First-principles data

PET-MAD-S 1.6 (machine-learned potential) run on Ga4Al2SbP2N3 [Pm, no. 6] (remark: doubtful: the cell and its end members may not have kept one structure) finished: excess enthalpy over a mechanical mixture of Pm Ga4Al2P3N3 and Pm Ga4Al2Sb3N3 = 88.22 meV/atom